Simulation summary

PET-OMAD-S (machine-learned potential) run on Mg2 N4 Si1 Sn1 [I-42m] finished: lowest optical phonon at the zone centre (negative if imaginary) = 205.8 cm⁻¹, mean lattice thermal conductivity at 300 K = 45.09 W/(m K), lattice thermal conductivity across the c axis at 300 K = 48.94 W/(m K), lattice thermal conductivity along the c axis at 300 K = 37.38 W/(m K), mean lattice thermal conductivity at 300 K with a single isotope of each element = 50.26 W/(m K)
PET-OMAD-S (machine-learned potential) run on TiAg2Zn [I4/mmm] finished: lowest optical phonon at the zone centre (negative if imaginary) = 118.1 cm⁻¹
r2SCAN+D3(BJ) run on magnesium tin bromide (MgSnBr6) [R-3], under biaxial strain of +1.5% in the (0001) plane finished: lowest optical phonon at the zone centre (negative if imaginary) = 55.81 cm⁻¹, mean electronic relative permittivity = 4.465, long-wavelength refractive index (mean over directions) = 2.113
DFT (PBEsol) run on As2 Mg2 P1 Sb1 Si2 [C2], +3% biaxial strain in (001), no Poisson relaxation finished: lowest optical phonon at the zone centre (negative if imaginary) = 73.64 cm⁻¹
hybrid DFT (HSE06) run on TiNbAu [P4/nmm], +2.4% uniaxial strain along [100] finished: lowest optical phonon at the zone centre (negative if imaginary) = 84.86 cm⁻¹
PET-MAD-S 1.6 (machine-learned potential) run on Al2 Cu2 Hf1 Pd2 Ti1 [P-4m2] finished: lowest optical phonon at the zone centre (negative if imaginary) = 38.04 cm⁻¹
MACE-MPA-0 (machine-learned potential) run on Ta2VFeCo2 intermetallic [C2/m] finished: lowest optical phonon at the zone centre (negative if imaginary) = 88.45 cm⁻¹
DFT (r2SCAN) run on O2 Si1 [C2], -0.75% uniaxial deformation along [100] finished: lowest optical phonon at the zone centre (negative if imaginary) = 46.89 cm⁻¹, mean electronic relative permittivity = 1.978, long-wavelength refractive index (mean over directions) = 1.406; vs expt.: unstrained O2 Si1 (amorphous): electronic permittivity 2.15 (high-frequency dielectric constant); unstrained O2 Si1 (quartz, P3121): refractive index 1.555 (average index)